Calculated properties

We ran N12 on PtAuSn4 in P4/mmm and found that its N(E) within ~0.2 eV of EF is 0.430 states/eV per atom.

When a substitutional Rb impurity at the K site in Cd2SrK2O4 in C2/m, No. 12 (1/6 substitution) is calculated with hybrid DFT (HSE06) (remark: doubtful: it includes the strain energy of another functional's geometry), the substitution energy is 0.2 eV.

We ran DFT (r2SCAN) on NbRuGe(112̄0) in P6̄m2, no. 187 (thickness t = 8.5 Å) and found that its N(E) within ~0.2 eV of EF is 0.789 states/eV per atom.

When vanadium at the Ti position in perovskite Ti₃AlC (1 out of 24) is calculated with AM05, the N(E) within ~0.4 eV of EF is 0.723 states/eV per atom.

When Ca₂Fe₂P₂CN in Imma, no. 74 is calculated with PET-OMat-S (machine-learned potential), the Hill-averaged shear modulus GH is 70.03 GPa, the Young's modulus (Voigt–Reuss–Hill average) is 175.7 GPa, the maximum zone-centre phonon frequency ω_max of the modelled cell is 941.9 cm-1, the alloy formation enthalpy from the P4/nmm parent compounds CaFePN and CaFePC is -1.964 meV per atom, the Poisson's ratio νH in the Hill approximation is 0.255 and the longitudinal acoustic velocity (polycrystalline average) is 7.159 km s⁻¹.

When the (11-20) surface of Mg2Zn3SSe4 in R3m (6.0 Å film) is calculated with hybrid DFT (HSE06), the specific surface energy is 0.4 J/m2.

We ran optB86b-vdW on a neutral Si-site vacancy (VSi) (10-fold site) in TiTaNi₂Si₂ in Amm2, no. 38 (supercell size: 24 atoms) and found that its N(E) within ~0.4 eV of EF is 0.681 states/eV per atom.

We ran PET-MAD-S 1.6 (machine-learned potential) on Pt₄Sn(0 0 1) in Imma, no. 74 (thickness t = 14.7 Å) and found that its specific surface energy is 1.7 J/m2.

When BaCu₂Al(101̄0) in P6₃/mmc, no. 194 (thickness t = 3.7 Å) is calculated with hybrid DFT (HSE06) (remark: doubtful), the vacuum work function is 3.5 eV.

We ran DFT (LDA) on the (001) surface of Sc4FeGa in C2/c (10.6 Å film) (remark: doubtful: it includes the strain energy of another functional's geometry) and found that its specific surface energy is 1.6 J/m2.

When K₂SnBr₄(1 0 0) in C2/m, no. 12 (thickness t = 18.6 Å) is calculated with HSEsol, the theoretical band gap is 3.1 eV.

We ran HISS on NiSi (nickel monosilicide) in Pmmn, no. 59 and found that its N(E) within ~0.4 eV of EF is 0.187 states/eV per atom.

We ran DFT (PBEsol) on Ga₂Si₂O₇(0 1 0) in P2₁/c, no. 14 (thickness t = 14.1 Å) and found that its CBM depth below vacuum is 5.0 eV.

When Al at the Pb position (AlPb) (site 1 of 3) in SrPb₃Ti₄O₁₂ in Amm2, no. 38 (1 out of 6) is calculated with hybrid DFT (HSE06) (remark: doubtful: it includes the strain energy of another functional's geometry), the substitution energy is -1.4 eV.

When TiCoNi2Al2 in Cmmm is calculated with PET-OMat-S (machine-learned potential), the lowest optical phonon frequency at Γ (imaginary shown as negative) is 103.8 cm-1.

When Sc₄IrCuAuIn in P2/m, no. 10 is calculated with DFT (PBEsol), the N(E) within ~0.4 eV of EF is 0.645 states/eV per atom, the maximum zone-centre phonon frequency ω_max of the modelled cell is 264.4 cm-1 and the alloy formation enthalpy from the R3̄m parent compounds Sc₄IrCu₂In and Sc₄IrAu₂In is 0.996 meV per atom.

When a neutral Al-site vacancy (VAl) (next to 6 Al, 3 Cu and 3 Ni) in NiCuAl₃ in R3m, no. 160 (35-atom cell, chemical potentials of the pure elements) is calculated with N12 (remark: doubtful: it includes the strain energy of another functional's geometry), the E_f is 1.7 eV.

We ran DFT (r2SCAN) on a neutral Se interstitial in NaCrSe2 in P-3m1 (36-atom cell) and found that its net spin magnetisation per cell is 27 μ_B and its maximum local spin moment is 3.063 μ_B.

When PtCu₂Al(0 1 0) in C2/m, no. 12 (thickness t = 6.9 Å) is calculated with DFT (PBEsol), the theoretical band gap is 0.0 eV.

We ran SG4 on Ti₃MoCu₂ in P4/mmm, no. 123 and found that its theoretical band gap is 0.0 eV.

We ran DFT (PBEsol) on Mg₂Cd₃ZnTe₆ in P4̄m2, no. 115 and found that its theoretical maximum gap around the Fermi energy is 1.201 eV and its theoretical highest occupied to lowest unoccupied eigenvalue gap is 1.201 eV.

We ran hybrid DFT (HSE06) on the (10-10) surface of Ti6ZnAs2 in P-62m (17.8 Å film) (remark: doubtful: it includes the strain energy of another functional's geometry) and found that its specific surface energy is 2.1 J/m2.

When Hf at the Zr position (HfZr) in Zr₃Mo₃N₄ in R32, no. 155 (1 out of 12) is calculated with DFT (r2SCAN), the unit-cell parameter a is 5.296 Å, the c is 15.68 Å, the mean distance between the dopant and its 4 nearest neighbours is 2.248 Å and the volume change per atom is -0.130 %.

When YPd₈Ga₄ in C2/m, no. 12 is calculated with mBEEF, the N(E) within ~0.4 eV of EF is 0.388 states/eV per atom.